Within DFT-PBE, neutral indium on the phosphorus site (site 3 of 3) in tetragonal In5AlP6 in #115 (24-atom supercell) (remark: doubtful) is found to have a M_tot per cell of 0.180 Bohr magnetons and a maximum atom-resolved spin moment of 0.061 Bohr magnetons. Within DFT-PBEsol, a molybdenum atom occupying a vanadium lattice site in monoclinic CaV2O6 in #12 (25% Mo substitution) is found to have a M_tot per cell of 1 Bohr magnetons and a maximum atom-resolved spin moment of 0.182 Bohr magnetons.